DFT results

With PBEsol, we obtain for Pb4SSe2Te [C2/m] (remark: without LO-TO splitting) a highest zone-center phonon of 174 cm⁻¹.
With MACE-MPA-0 (machine-learned potential), we obtain for C2MoTa [P-6m2] (remark: without LO-TO splitting) a highest zone-center phonon of 587 cm⁻¹.
With AM05, we obtain for Cd2FN [R-3m] (remark: without LO-TO splitting) a highest zone-center phonon of 400 cm⁻¹.
Calculations on Cu3Ni2 [C2/m] with MEAM (force field) (remark: without LO-TO splitting) yield a highest zone-center phonon of 258 cm⁻¹.